{"formula": "trigonal intermetallic Sc2MnOs2Sn", "sg": "P-3m1", "xc": "DFT (PBEsol)", "transverse acoustic velocity vT in polycrystalline form [km s⁻¹]": 2.644, "elastic Debye temperature θD [K]": 346.7}
{"formula": "In2Ga2Sb3As", "sg": "P3m1", "case": "-1.5% biaxial strain in the (0001) plane", "xc": "r2SCAN meta-GGA", "V/N [Å³/atom]": 30}
{"formula": "cubic ordered Hf0.5Zr0.5Mo", "sg": "Fm-3m", "xc": "r2SCAN meta-GGA", "remark": "doubtful", "total EPC strength λ": 3.179, "mean free path of electrons at 300 K [nm]": 1.121}
{"formula": "rhombohedral ordered Ga0.5Al0.5Sb", "sg": "R3m", "case": "+1.2% biaxial strain parallel to (0001)", "xc": "PET-MAD-S 1.6 (machine-learned potential)", "total energy per atom referenced to zero strain [meV per atom]": 2.830, "average in-plane normal stress (+ tensile, − compressive) [GPa]": 1.266}